Computed values

At the PBE perturbation theory with r2SCAN-D4 force constants level, Cd-based ZIF with Cl at ring position 2 and N at ring positions 4 and 5 shows a static dielectric constant εs of 2.11.

At the PBE perturbation theory for the electronic part and Born charges, with r2SCAN-D4 force constants level, the SiGeO4 ITW framework with CF2 at 1 bridging sites shows a static dielectric constant εs of 3.96.

According to PBE perturbation theory for the electronic part and Born charges, with r2SCAN-D4 force constants, CAN-type SiO2 with 2 CF2 bridges has a static dielectric constant εs of 3.34.

At the DFT code (rVV10) level, ATS-type SiGeO4 with 12 S bridges shows a static dielectric constant εs of 5.02, a H2O binding strength of 41.2 kJ mol⁻¹ and a mass per unit volume of 2.17 g/cc.

According to PBE-D3, Be-based ZIF with F at ring position 2 and N at ring positions 4 and 5 has a static dielectric constant εs of 1.92, a mass per unit volume of 0.959 g/cc and a Di of 10.5 Å.

At the PBE perturbation theory for the electronic part and Born charges, with r2SCAN-D4 force constants level, ZSM-22-type SiGeO4 (TON) with 0 CH2 linkages shows a static dielectric constant εs of 3.99.

According to PBE perturbation theory for the electronic part and Born charges, with r2SCAN-D4 force constants, SiO2 of ATO topology with 6 –CH2– bridging units has a static dielectric constant εs of 3.72.

At the PBE-D3 level, Zn ZIF with Cl at position 2 and H at 4 and 5 shows a static dielectric constant εs of 2.08, a mass per unit volume of 1.07 g/cc and a Di of 11.1 Å.